Sc2H2O2SeS [Pm] by mBEEF (remark: doubtful: it includes the strain energy of another functional's geometry) → formation energy -2.06 eV atom⁻¹
SnSiO4 [Pnc2] by LDA → formation energy -2.49 eV atom⁻¹
wurtzite indium bismuthide by r²SCAN+D3(BJ) → formation energy -0.04 eV atom⁻¹
layered perovskite strontium pyroniobate [Cmc21] by SevenNet-0 (machine-learned potential) → formation energy -2.89 eV atom⁻¹
TaW2Ti2 [I4/mmm] by PBEsol → formation energy 0.00 eV atom⁻¹
MgPbF6 [R-3] by optPBE-vdW → formation energy -2.68 eV atom⁻¹
InGa3AlSb5 [R3m] by r²SCAN+rVV10+SOC → formation energy -0.19 eV atom⁻¹
ZrSi3Ge4 [R3m] by rSCAN (remark: doubtful: it includes the strain energy of another functional's geometry) → formation energy 0.13 eV atom⁻¹
HfSn2S6 [R-3] by MACE-MPA-0+D3(BJ) (machine-learned potential) → formation energy -0.89 eV atom⁻¹
RbNaZn2Sb2 [P-3m1] by vdW-DF (remark: doubtful: it includes the strain energy of another functional's geometry) → formation energy -0.40 eV atom⁻¹
Mo3Rh2Ni [P-6m2] by PBEsol → formation energy -0.02 eV atom⁻¹
Hf2ZrTa3Ti6 [Cmmm] by optB88-vdW (remark: doubtful: it includes the strain energy of another functional's geometry) → formation energy 0.07 eV atom⁻¹
Rh2ZnAl [P4/mmm] by r²SCAN+D3(BJ) → formation energy -0.88 eV atom⁻¹
GeSn2Se6 [C2/m] by r²SCAN (remark: doubtful: it includes the strain energy of another functional's geometry) → formation energy -0.32 eV atom⁻¹
Ru7Co [Fm-3m] by r²SCAN → formation energy 0.19 eV atom⁻¹
SnHg3ZnTe5 [R3m] by PET-OMAD-S (machine-learned potential) → formation energy -0.13 eV atom⁻¹